Simulation summary

According to r2SCAN on HSE06 geometries, the point defect Cd_Si in 4H-SiC (4H polytype, charge -1, spin 1/2, on the hexagonal site of Si, about C1 symmetry, nucleus: C with 4 Si at 1.87 to 1.89 Å, 6.41 Å from the atom with the most spin) (remark: in a test radical the isotropic part was over 25% off the all-electron value) has a ¹³C isotropic hyperfine parameter a_iso of 11.4 MHz and a b(¹³C) (where A∥ = a + 2b) of 6.07 MHz. At the HSE06 level, the W_Hf-Y_Hf complex in monoclinic HfO₂ [P2₁/c, monoclinic] (charge -1, spin 1, about C1 symmetry, nucleus: Hf with 7 O at 2.04 to 2.23 Å, 3.4 Å from the atom with the most spin) shows a Voronoi spin population of the atom of 0.003 electrons and a Nd↑ − Nd↓ in the atom's PAW sphere of 0.002 electrons. According to PBEsol on HSE06 geometries, the point defect Fe_La in A-La₂O₃ (charge +3, spin 2, about C1 symmetry, nucleus: O with 1 Fe at 1.73 Å and 3 La at 2.65 to 2.79 Å, 1.73 Å from the atom with the most spin) (remark: this charge is never the stable one; a lower, rearranged state exists; not a gapped ground state in this method) has a ¹⁷O hyperfine coupling (Axx + Ayy + Azz)/3 of -7.29 MHz, a ¹⁷O dipolar hyperfine coupling T (A∥ = a_iso + 2T) of -4.78 MHz and a Voronoi spin population of the atom of 0.189 electrons. At the rev-vdW-DF2//r2SCAN+rVV10 level, the reaction O-SbCl2* + Se(SiMe3)2 → O-SbCl(Se(SiMe3))* + SiMe3Cl (ligand swap with a co-reactant; following O-H* + SbCl3 → O-SbCl2* + HCl; the grafted Sb is bonded to one O of the surface) on low-cristobalite SiO₂(101) with 4.9 single silanol groups per square nanometre (1.63 nm² simulation cell) (remark: not checked against measurements) shows a ΔE_ads before reaction (negative if bound) of -0.96 eV, an overall reaction energy, from separated reactants to separated products of -0.63 eV, a ΔE_rxn from the separated reactants to the adsorbed products, prior to desorption of -0.77 eV and an energy cost of desorbing the gaseous product from the surface of 0.14 eV. According to ωB97M-V/SMD//B3LYP-D4, In–As bond scission in In(OH)₂(H₂O)-AsH₂, a molecular model of InAs, via acidic hydrolysis with H₃O⁺ in water (with 1 more explicit water and 1 M etchant, by hydrolysis) (remark: this method missed its lab check; in ωB97M-V/SMD it lies below a neighboring minimum, so is no barrier from that side; includes the metal's uptake of water; the metal may hold too few waters; with so few waters the separated reactants lie too high, so the etchant seems too reactive) has a Gibbs energy at 25 °C of the second transition state, where the indium–arsenic bond breaks, referenced to infinitely separated reactants of 2.7 kJ/mol. According to r2SCAN molecular dynamics, one impact of a neutral 50 eV Ar atom on reconstructed β-Si₃N₄(0001) surface, free of adsorbates (incident 55° off normal, on a line 0.82 Å from N 0.5 Å below the top and 1.53 Å from Si 1.9 Å below the top, slab at 0 K, depth measured down from the highest host atom, negative above it) (remark: one trajectory, not a mean) has a nearest-neighbor distance of the projectile at t = 25.9 fs of 2.45 angstrom, a nearest-neighbor distance of the projectile at t = 30.2 fs of 1.90 angstrom, a nearest-neighbor distance of the projectile at t = 42.1 fs of 1.60 angstrom, a nearest-neighbor distance of the projectile at t = 43.4 fs of 1.55 angstrom, a nearest-neighbor distance of the projectile at t = 56.7 fs of 2.25 angstrom and a nearest-neighbor distance of the projectile at t = 87.2 fs of 3.06 angstrom. According to r2SCAN, the point defect Brᵢ in orthorhombic IrSi [Pnma, orthorhombic] (another low-energy site, Br coordinated by 4 Ir and 5 Si, host Si and Ir displaced off the lattice sites, 1.07 Å from the nearest ideal Ir site) (remark: not checked against measurements; the lowest interstitial has a host atom off its site, which may take a high barrier to reach; the small cell strains the interstitial, raising its energy) has an E − E_ref (no ZPE, ref. = most stable site in r2SCAN, with Br adjacent to 6 Ir + 3 Si and host Si moved off-lattice) of 0.06 eV. At the HSE06 on r2SCAN geometries level, an O atom (bonded to 2 Ga and 1 Zn at 1.78 to 2.01 Å) in amorphous Ga-Zn mixed oxide with a molar Ga-to-Zn ratio of 5:1 (quenched, defect-free, sample ID 4) (remark: such values missed their lab check; a learned potential made the glass) shows a ¹⁷O QCC (C_Q) of 4.51 MHz. According to r2SCAN ΔSCF, an In atom (with a share of the trapped electrons; neighbours O at 2.19, 2.32, 2.33 and 2.62 Å; nearest metal In at 2.94 Å; 1.34 Å from the defect) at an O vacancy (charge 0; the missing O was bonded to 2 In and 1 Ga; nearest metals In at 1.3 Å, In at 1.9 Å, Ga at 2.6 Å, Zn at 3.1 Å and In at 3.9 Å) in amorphous indium gallium zinc oxide with an atomic ratio of In:Ga:Zn = 4:1:1 (remark: not checked against measurements; a learned potential made the glass) has an In 3d binding energy relative to the average for indium in the defect-free film of 0.08 eV. According to HSE06 on r2SCAN+rVV10 geometries, tetragonal (P42/nmc) HfO2 with Sc on 6.25% of the cation sites and compensating vacancies on 1.56% of the O sites (clamped to the polar phase's (111) plane at -1% biaxial strain, in its own lowest orientation, one quasi-random Hf30Sc2O63 cell) (remark: not checked against measurements; the tetragonal cell is distorted, and is tetragonal only on average) has a HOMO energy relative to the polar Pca2_1 film, anion-aligned of -0.07 eV and a lowest unoccupied level relative to that of the polar Pca21 film, aligned at the anions of 0.75 eV. According to r2SCAN+rVV10 on rev-vdW-DF2 geometries, an ordered monolayer of the carboxylic acid C7H6O2 (R-COOH → RCOO* + ½ H2, R = phenyl) on adsorbate-free ZrN(100) (remark: this kind of calculation missed its lab check) has a most favourable monolayer density in terms of energy per molecule (of 3.18, 3.82 and 4.77) of 4.77 molecules/nm². According to r2SCAN, the Ga_Ge-V_Ge complex in Ge (-1 charge state, lattice parameters fixed at experimental values) (remark: the ground state's spin is unsure) has a Bader charge of one Ge atom 4.9 Å from the defect center of 0.00 e and an average Bader charge of 5 Ge atoms 5.0 Å from the defect center of -0.01 e. At the binary-encounter-Bethe (BEB) theory on G0W0 levels//ωB97X-D3(BJ) level, gaseous TiCpF (name: (cyclopentadienyl)fluorotitanium) (remark: not checked against measurements) shows a σ_ion (total, electron impact, 50 eV) of 15.7 Å², a σ_ion (total, electron impact, 70 eV) of 16.8 Å², a σ_ion (total, electron impact, 100 eV) of 16.6 Å², a σ_ion (total, electron impact, 200 eV) of 13.5 Å², a σ_ion (total, electron impact, 500 eV) of 8.13 Å² and a σ_ion (total, electron impact, 1000 eV) of 4.98 Å². According to r2SCAN, an O atom (bonded to 4 In; 2.95 Å from the defect) at interstitial H (charge +1; as a hydroxyl; nearest metals Zn at 2.3 Å, Zn at 2.5 Å, In at 2.6 Å, In at 2.8 Å and In at 2.8 Å) in amorphous In-Ga-Zn oxide (In:Ga:Zn = 3:1:1) (remark: not checked against measurements; a learned potential made the glass; includes a lasting rearrangement of the glass; without the cell's charged background, about 0.2 eV higher per unit of positive charge; with the core hole its sign may differ) has an initial-state O 1s core-level binding energy shift relative to the O average in the defect-free film of -0.17 eV and an initial-state O 1s core-level binding energy shift relative to the same atom in the defect-free structure of -0.28 eV. According to r2SCAN on HSE06 geometries, the In_Ga-Mg_Ga complex in GaN (charge 0, spin 1/2, about C1 symmetry, nucleus: Ga with 4 N at 1.91 to 1.96 Å, 1.91 Å from the atom with the most spin, the 3rd highest in isotropic coupling's size of 3 such) (remark: may not be the lowest state of this charge; the cell is far too small for this state; sensitive to the k-mesh) has a CQ(⁶⁹Ga) of -8.96 MHz and a Voronoi spin population of the atom of -0.001 electrons. According to r2SCAN, a Zn atom (bonded to 4 O; 2.52 Å from the defect) at an O vacancy holding one H (charge -1; as H on metal; the missing O was bonded to 2 Ga and 1 Zn; nearest metals Ga at 1.7 Å, Zn at 1.9 Å, Ga at 2.5 Å, Zn at 3.2 Å and Ga at 3.3 Å) in amorphous indium gallium zinc oxide with an atomic ratio of In:Ga:Zn = 1:3:6 (remark: not checked against measurements; a learned potential made the glass; it may ionize in a larger cell; metals trap two of the electrons, and in HSE06 such forms are almost never as stable as charge +1; without the cell's charged background, about 0.2 eV higher per unit of positive charge; with the core hole its sign may differ) has an initial-state Zn 1s core-level binding energy shift relative to the Zn average in the defect-free film of -0.19 eV and an initial-state Zn 1s core-level binding energy shift relative to the same atom in the defect-free structure of 0.03 eV. According to r2SCAN+rVV10 on r2SCAN geometries, an extra Co atom in amorphous SnO2 (charge +3, Fermi level at mid-gap, mean over cells' lowest sites) (remark: not checked against measurements; a learned potential made the glass) has a solution energy relative to bulk Co of -2.87 eV and a solution energy (atomic Co reference) of -7.76 eV. At the optB88-vdW on rev-vdW-DF2 geometries level, an ordered monolayer of the phosphonic acid C8H19O3P (R-PO(OH)2 → RPO3H* + ½ H2, R = octyl) on adsorbate-free TiC(100) (packing density 4.29 molecules/nm², 2 per supercell) (remark: not checked against measurements; noisy by about 0.05 eV) shows a substrate work function before coating of 4.70 eV. According to B2GP-PLYP-D3(BJ)//ωB97X-D3(BJ), gaseous CoCp(py) (name: (cyclopentadienyl)(pyridine)cobalt) (remark: not checked against measurements) has an ionisation energy (vertical) of 5.85 eV, an adiabatic ionization energy of 5.86 eV, a vertical first electron affinity of 0.16 eV, an adiabatic electron affinity of 0.53 eV and an E(neutral) − E(anion) at the anion's equilibrium geometry of 0.60 eV. At the HSE06 ΔSCF on r2SCAN geometries level, an O atom (neighbours Zn at 1.94 Å (which has 3 O), Zn at 1.97 Å (4 O), Zn at 2.04 Å (4 O), In at 2.14 Å (5 O); 2.63 Å from the defect) at interstitial H (charge -1; as H on metal; nearest metals Zn at 1.6 Å, Zn at 1.6 Å, Zn at 2.6 Å, Zn at 2.7 Å and Zn at 2.9 Å) in amorphous In-Zn mixed oxide with a molar In-to-Zn ratio of 1:5 (remark: not checked against measurements; a learned potential made the glass; the structure isn't a minimum in HSE06; usually not the lowest form at this charge; includes a lasting rearrangement of the glass; without the cell's charged background, about 0.2 eV higher per unit of positive charge) shows an O 1s binding energy relative to the average for oxygen in the defect-free film of -0.03 eV. According to r2SCAN, an isolated 2.84 nm thick (101̄0) slab of trigonal Ni₂Al₃ [P3̄m1, trigonal] (thickness 25 atomic layers, two Al-terminated surfaces, T = 300 K, I ∥ [0001]) (remark: not checked against measurements) has a ballistic conductance per unit width at E − EF = -0.2 eV of 14.2 G₀/nm, a ballistic conductance per unit width at E − EF = -0.1 eV of 13.1 G₀/nm, a ballistic conductance per unit width at E − EF = +0.1 eV of 12.6 G₀/nm and a ballistic conductance per unit width at E − EF = +0.2 eV of 13.6 G₀/nm. At the r2SCAN+rVV10 level, a single Cu adatom on the Al(111) surface whose outermost layer is one-quarter Zn (remark: the added element's arrangement is assumed) shows a nearest Al neighbor distance at the minimum-energy binding site of 2.31 angstrom, an adatom z coordinate at its ground-state site, with the clean surface's topmost atom at z = 0 of 1.41 angstrom and an adatom spin moment magnitude (Hirshfeld) at the preferred adsorption site of 0.00 μ_B. According to transition-state theory with Eckart tunneling on ωB97M-V//ωB97X-D3(BJ), the gas-phase abstraction Co(EtCp)2 + H → Co(cyclo[C(CH2CH2)CHCHCHCH])(EtCp) + H2 (remark: not checked against measurements) has a log10 of the ratio of reaction rate to collision rate at 100 °C in the high-pressure limit of -7.4, a log10 of the ratio of reaction rate to collision rate at 200 °C in the high-pressure limit of -6.4, a log10 of the ratio of reaction rate to collision rate at 300 °C in the high-pressure limit of -5.6 and a log10 of the ratio of reaction rate to collision rate at 400 °C in the high-pressure limit of -5.1. According to r2SCAN on PBEsol geometries, gallium atoms randomly occupying molybdenum lattice sites in cubic Mo [Im3̄m, cubic] (3.0 defects per 100 lattice sites) has an estimated relative weight of Mo states in the Fermi-level PDOS of 99 % and an estimated relative weight of Ga states in the Fermi-level PDOS of 1 %.